Computed values

| Formula | Symmetry | Case | Functional | VBM depth below vacuum [eV] |
|---|---|---|---|---|
| SiGeO4 | Cmmm | (010)-oriented surface, 15.5 Å film | HSE06@PBE | 9.06 |